Calculated properties

crystal	system	functional	remark	result
amorphous InGaZnO$_{4}$ with a low mass density of 5.53 g cm⁻³	O atom (bonded to 1 Ga and 2 Zn; 3.55 Å from the defect) at interstitial H (charge -1; as a hydroxyl; nearest metals Zn at 2.4 Å, In at 2.5 Å, In at 2.5 Å, In at 2.6 Å and Ga at 2.9 Å)	LAK on r²SCAN geometries	such values missed their lab check; a learned potential made the glass; it may ionize in a larger cell; metals trap two of the electrons, and in HSE06 such forms are almost never as stable as charge +1	¹⁷O NMR quadrupolar coupling parameter C_Q 5.05 MHz
amorphous SiO$_{2}$ with an OH density of 4.1 per nm², holding the product of O-H* + MoO$_{2}$Br$_{2}$ → O-MoO$_{2}$Br* + HBr	H2 adsorbed, 1.45 nm² cell	r²SCAN+rVV10	one patch of a glass that a learned potential made; the slab has a lower form	d$_{min}$(H_mol–H_surf) 2.07 Å; Bader charge of the adsorbate 0.01 e